Calculated properties

GGA-PBEsol predicts that Zn4S2SeTe (P3m1) (+3% uniaxial strain along [0001]) has a mean transverse strain of -0.704 %. LDA gives Fe2CoNi (P4/mmm) (-0.5% uniaxial strain along [001]) a mean transverse strain of 0.200 %. GGA-PBEsol gives InGaZnO4 (R3m) (ε_[0001] = -3%, uniaxial) a mean transverse strain of 1.053 %. GGA-PBEsol gives Pb3S2Se (P-3m1) (+0.75% uniaxial strain along [11-20]) a mean transverse strain of -0.231 %. PBE+D3(BJ) gives TaWS2Se2 (P3m1) (ε_[11-20] = -1.5%, uniaxial) a mean transverse strain of 0.261 %. GGA-PBE predicts that Ag2Sn3 (P-3m1) (ε_[11-20] = -3%, uniaxial) has a mean transverse strain of 1.358 %. PBE+D3(BJ) predicts that W3MoS3Se5 (P3m1) (ε_[11-20] = -3%, uniaxial) has a mean transverse strain of 0.485 %. GGA-PBE gives Cu2InAlSe4 (P-3m1) (ε_[11-20] = +0.75%, uniaxial) a mean transverse strain of -0.187 %. GGA-PBEsol gives wurtzite GaAs (ε_[0001] = -0.75%, uniaxial) a mean transverse strain of 0.137 %. GGA-PBE gives Sc3InN4 (R-3m) (ε_[1-100] = -0.75%, uniaxial) a mean transverse strain of 0.157 %. GGA-PBE predicts that In3Ga5N4As4 (P3m1) (ε_[1-100] = -1.5%, uniaxial) has a mean transverse strain of 0.444 %. GGA-PBEsol gives KCo2SbAs (I4mm) (ε_[001] = -2.25%, uniaxial) a mean transverse strain of 0.507 %. GGA-PBE gives Ba2MnReSb4 (I-4m2) (ε_[110] = -0.75%, uniaxial) a mean transverse strain of 0.187 %. GGA-PBEsol gives Fe2Co5Ni (P4/mmm) (ε_[001] = -1%, uniaxial) a mean transverse strain of 0.354 %. r²SCAN+D3(BJ) gives SnW2MoS8 (P3m1) (ε_[11-20] = -2%, uniaxial) a mean transverse strain of 0.412 %. GGA-PBEsol gives rhombohedral BiFeO3 (R3c) (-2% uniaxial strain along [1-100]) a mean transverse strain of 0.848 %. GGA-PBEsol gives tistarite (Ti2O3) (ε_[0001] = +0.5%, uniaxial) a mean transverse strain of -0.162 %. rVV10 gives molysite (FeCl3) (R-3) (ε_[11-20] = +1%, uniaxial) (remark: not the ground state) a mean transverse strain of -0.265 %. GGA-PBEsol predicts that Ga3V3N8 (P-6) (ε_[0001] = +3%, uniaxial) has a mean transverse strain of -0.950 %. r²SCAN gives AgBiO3 (R-3) (+1.2% uniaxial strain along [0001]) a mean transverse strain of -0.275 %. PBE+D3(BJ) gives NbSSe (P-6m2) (ε_[0001] = +1.5%, uniaxial) a mean transverse strain of -0.078 %. PBE+D3(BJ) predicts that WMo3Se8 (P-6m2) (-0.5% uniaxial strain along [1-100]) has a mean transverse strain of 0.091 %. PBE+D3(BJ) gives WMoS4 (P-6m2) (ε_[1-100] = -1%, uniaxial) a mean transverse strain of 0.179 %. GGA-PBE predicts that TiZr2Al (R-3m) (ε_[11-20] = -0.8%, uniaxial) has a mean transverse strain of 0.336 %. GGA-PBEsol predicts that NiO (R-3m) (-2.4% uniaxial strain along [0001]) has a mean transverse strain of 0.908 %. PBE+D3(BJ) gives TaNbS4 (P-3m1) (+1.2% uniaxial strain along [1-100]) a mean transverse strain of -0.210 %. GGA-PBEsol predicts that ZnSiO3 (R32) (ε_[0001] = -2%, uniaxial) has a mean transverse strain of 0.416 %. GGA-PBE predicts that beta-Si3N4 (ε_[0001] = +0.8%, uniaxial) has a mean transverse strain of -0.143 %. GGA-PBEsol predicts that HfTiN2 (P-6m2) (ε_[1-100] = +1%, uniaxial) has a mean transverse strain of -0.202 %. GGA-PBEsol predicts that Mn2NiCuSb2 (R3m) (ε_[0001] = +0.8%, uniaxial) has a mean transverse strain of -0.225 %. GGA-PBEsol predicts that Mn2ZnAl (P4/mmm) (ε_[001] = +0.8%, uniaxial) has a mean transverse strain of -0.272 %. GGA-PBEsol gives AlB2-type ScB2 (P6/mmm) (ε_[1-100] = -0.5%, uniaxial) a mean transverse strain of 0.063 %.